Computed values

| compound | symmetry | system | functional | remark | mean electron mass [m_e] |
|---|---|---|---|---|---|
| Cd3HgS2Se2 | Pmm2 | +1.5% biaxial strain in the (100) plane, other dimensions held | PBE+D3(BJ) | doubtful: the gap is so narrow that the bands may be inverted | 0.04 |